Calculated properties

WC gives Ge2Sb2STe4 (Cm) (remark: doubtful: it includes the strain energy of another functional's geometry) an E<sub>form</sub> of -0.06 eV/atom.

DFT-PBEsol gives a 2D form of GaS (on the lattice of GaSe) a conduction band minimum below the vacuum level of 4.47 eV.